First-principles data

According to PET-OMat-S (machine-learned potential), CeFe2Ge2 [I4/mmm, #139] has a volume per atom of 16.6 Å^3/atom.

At the r2SCAN meta-GGA level, MgScRhPd [F$\bar{4}$3m] shows a unit-cell parameter a of 6.365 Å, a mass density of 7.175 g/cm^3, an average nearest-neighbor distance ⟨d$_{NN}$⟩ of 2.756 Å and a minimum distance between any two atoms of 2.756 Å.